Calculations on the sublimation 1/2 Ga2(C8H15N2)2(Et)4(s) → GaC12H25N2(g) (C8H15N2 has SMILES CCC(C)N=C1CCC[N-]1) (molecular crystal, space group P21/c, 2 formula units per primitive cell, hypothetical packing copied from the Al analogue) with rev-vdW-DF2 (remark: this method missed its lab check on differences between like compounds) yield a change in zero-point energy on sublimation of -6.3 kJ/mol. With rev-vdW-DF2, we obtain for the reaction W2Cl10(cr) = W2Cl10(g) (hypothetical molecular crystal built by substitution in the Mo analogue's structure, P-1, 1 f.u. in the primitive cell) (remark: this method missed its lab check on differences between like compounds; the crystal's electronic state is unsure) a change in zero-point energy on sublimation of -1.9 kJ/mol. With rev-vdW-DF2, we obtain for solid C3H12BN (SMILES [BH3-][N+](C)(C)C) (molecular crystal, SG R3m, 1 f.u./primitive cell) (remark: this method missed its lab check on differences between like compounds) a change in zero-point energy on sublimation of -4.1 kJ/mol. With rev-vdW-DF2, we obtain for the sublimation CdI2(s) → CdI2(g) (layered structure, space group P-3m1, 1 formula unit per primitive cell) (remark: this method missed its lab check on differences between like compounds) a change in zero-point energy on sublimation of -1.0 kJ/mol. Calculations on solid Ti(C7H7)(C5H4Me) (C7H7 has SMILES C1=CC=C[CH-]C=C1) (molecular solid, space group: P21/c, formula units per primitive cell: 4, packing: hypothetical, from the Zr analog) with rev-vdW-DF2 (remark: this method missed its lab check on differences between like compounds) yield a change in zero-point energy on sublimation of -2.9 kJ/mol. With rev-vdW-DF2, we obtain for solid C2H10BN (SMILES [BH3-][NH+](C)C) (molecular crystal, space group P21/c, 4 formula units per primitive cell) (remark: this method missed its lab check on differences between like compounds) a change in zero-point energy on sublimation of -4.1 kJ/mol. With rev-vdW-DF2, we obtain for the sublimation Ta2Br10(s) → Ta2Br10(g) (molecular crystal, space group C2/m, 3 formula units per primitive cell) (remark: this method missed its lab check on differences between like compounds) a change in zero-point energy on sublimation of -1.8 kJ/mol. With rev-vdW-DF2, we obtain for solid C8H18Si2 (SMILES C[Si](C)(C)C#C[Si](C)(C)C) (molecular solid crystallizing in P21/c, primitive cell containing 2 formula units) (remark: this method missed its lab check on differences between like compounds) a change in zero-point energy on sublimation of -4.4 kJ/mol. Calculations on the SiI4 crystal (molecular crystal, space group Pa-3, 8 formula units per primitive cell) with rev-vdW-DF2 (remark: this method missed its lab check on differences between like compounds) yield a change in zero-point energy on sublimation of -1.0 kJ/mol. With rev-vdW-DF2, we obtain for solid C5H10Si (SMILES C#C[Si](C)(C)C) (crystallizing as discrete molecules in P21, with Z = 6 for the primitive cell) (remark: this method missed its lab check on differences between like compounds) a change in zero-point energy on sublimation of -2.1 kJ/mol. Calculations on the reaction NbOCl3(cr) = NbOCl3(g) (chain compound of P-421m symmetry, 4 formula units per primitive unit cell) with rev-vdW-DF2 (remark: this method missed its lab check on differences between like compounds) yield a change in zero-point energy on sublimation of -2.9 kJ/mol. Calculations on the HgI2 crystal (molecular crystal, space group Cmc21, 2 formula units per primitive cell) with rev-vdW-DF2 (remark: this method missed its lab check on differences between like compounds) yield a change in zero-point energy on sublimation of -0.7 kJ/mol. With rev-vdW-DF2, we obtain for solid C6H20N4Si (SMILES CN(C)N[Si](C)(C)NN(C)C) (molecular solid crystallizing in P-1, primitive cell containing 2 formula units) (remark: this method missed its lab check on differences between like compounds) a change in zero-point energy on sublimation of -7.1 kJ/mol. With rev-vdW-DF2, we obtain for solid C2H8ClNOSi (SMILES C[N+]1(C)O[SiH2-]1Cl) (molecular solid crystallizing in P-1, primitive cell containing 2 formula units) (remark: this method missed its lab check on differences between like compounds) a change in zero-point energy on sublimation of -4.0 kJ/mol. Calculations on the sublimation Al2(dmae)2(Me)4(s) → Al2(dmae)2(Me)4(g) (molecular crystal, space group Pccn, 4 formula units per primitive cell, hypothetical packing copied from the In analogue) with rev-vdW-DF2 (remark: this method missed its lab check on differences between like compounds) yield a change in zero-point energy on sublimation of -3.9 kJ/mol. With rev-vdW-DF2, we obtain for the formation of MoCl5(g) from 1/2 Mo2Cl10(s) (molecular solid crystallizing in C2/m, primitive cell containing 3 formula units) (remark: this method missed its lab check on differences between like compounds; the crystal's electronic state is unsure) a change in zero-point energy on sublimation of -2.7 kJ/mol. With rev-vdW-DF2, we obtain for solid W(C5H12N2S)(CO)5 (C5H12N2S has SMILES CN(C)C(=S)N(C)C) (molecular solid crystallizing in P21/c, primitive cell containing 4 formula units) (remark: this method missed its lab check on differences between like compounds) a change in zero-point energy on sublimation of -5.3 kJ/mol. Calculations on the vaporization of solid CdCl2 according to 2 CdCl2(s) → Cd2Cl4(g) (layered structure, space group R-3m, 1 formula unit per primitive cell) with rev-vdW-DF2 (remark: this method missed its lab check on differences between like compounds) yield a change in zero-point energy on sublimation of -3.4 kJ/mol. Calculations on solid Al(C4H11N)(Me)Cl2 (C4H11N has SMILES CC(C)(C)N) (molecular crystal, space group P212121, 4 formula units per primitive cell) with rev-vdW-DF2 (remark: this method missed its lab check on differences between like compounds) yield a change in zero-point energy on sublimation of -3.3 kJ/mol. Calculations on the sublimation 1/2 Zn2(C8H18NO)2(Et)2(s) → ZnC10H23NO(g) (C8H18NO has SMILES CC(CC(C)(C)[O-])N(C)C) (molecular crystal, SG P-1, 1 f.u./primitive cell) with rev-vdW-DF2 (remark: this method missed its lab check on differences between like compounds) yield a change in zero-point energy on sublimation of -3.4 kJ/mol. With rev-vdW-DF2, we obtain for the Sc(C5H5)3 crystal (molecular crystal, space group P212121, 4 formula units per primitive cell, hypothetical packing copied from the Yb analogue) (remark: this method missed its lab check on differences between like compounds) a change in zero-point energy on sublimation of -3.7 kJ/mol. With rev-vdW-DF2, we obtain for solid IrF6 (molecular crystal, space group Pnma, 4 formula units per primitive cell) (remark: this method missed its lab check on differences between like compounds) a change in zero-point energy on sublimation of -2.0 kJ/mol. Calculations on solid Zr(C5H4SiMe3)(C7H7) (C5H4SiMe3 has SMILES C[Si](C)(C)c1cc[cH-]c1, C7H7 has SMILES C1=CC=C[CH-]C=C1) (molecular solid crystallizing in P21/c, primitive cell containing 4 formula units) with rev-vdW-DF2 (remark: this method missed its lab check on differences between like compounds) yield a change in zero-point energy on sublimation of -4.0 kJ/mol. Calculations on the sublimation 2 Sn(Me)3(OH)(s) → Sn2C6H20O2(g) (chain structure, space group P21, an ordered model of a disordered crystal) with rev-vdW-DF2 (remark: this method missed its lab check on differences between like compounds) yield a change in zero-point energy on sublimation of -9.9 kJ/mol. Calculations on solid Ga(thf)Cl3 (molecular solid crystallizing in P21/m, primitive cell containing 2 formula units) with rev-vdW-DF2 (remark: this method missed its lab check on differences between like compounds) yield a change in zero-point energy on sublimation of -2.1 kJ/mol. With rev-vdW-DF2, we obtain for the sublimation 2 MoOF4(s) → Mo2F8O2(g) (chain structure, space group P21/c, 8 formula units per primitive cell) (remark: this method missed its lab check on differences between like compounds) a change in zero-point energy on sublimation of -2.1 kJ/mol. Calculations on the reaction AlCl3(cr) = AlCl3(g) (layer lattice, sp. gr. C2/m, primitive-cell Z = 2) with rev-vdW-DF2 (remark: this method missed its lab check on differences between like compounds) yield a change in zero-point energy on sublimation of -3.8 kJ/mol. With rev-vdW-DF2, we obtain for solid Co(iPr-amd)2 (type: molecular crystal, space group: C2/c, Z (primitive): 2, model: ordered (actual crystal disordered)) (remark: this method missed its lab check on differences between like compounds) a change in zero-point energy on sublimation of -4.4 kJ/mol. With rev-vdW-DF2, we obtain for solid Nb(C9H20N3)(NMe2)4 (C9H20N3 has SMILES CCN=C([N-]C(C)(C)C)N(C)C) (molecular solid, space group: P21/c, formula units per primitive cell: 4, packing: hypothetical, from the Ta analog) (remark: this method missed its lab check on differences between like compounds) a change in zero-point energy on sublimation of -1.0 kJ/mol. Calculations on the sublimation Cu4(C3H9O3P)4(O2CCF3)4(s) → Cu4(C3H9O3P)4(O2CCF3)4(g) (C3H9O3P has SMILES COP(OC)OC) (molecular crystal, space group P-1, 2 formula units per primitive cell, an ordered model of a disordered crystal) with rev-vdW-DF2 (remark: this method missed its lab check on differences between like compounds) yield a change in zero-point energy on sublimation of -8.3 kJ/mol. With rev-vdW-DF2, we obtain for solid platinum acetylacetonate (Pt(acac)2) (molecular crystal, SG P-1, 1 f.u./primitive cell) (remark: this method missed its lab check on differences between like compounds) a change in zero-point energy on sublimation of -3.6 kJ/mol. With rev-vdW-DF2, we obtain for solid Cu(C7H10F6NO2)2 (C7H10F6NO2 has SMILES COCCNCC([O-])(C(F)(F)F)C(F)(F)F) (molecular crystal, space group P-1, 3 formula units per primitive cell) (remark: this method missed its lab check on differences between like compounds) a change in zero-point energy on sublimation of -4.7 kJ/mol.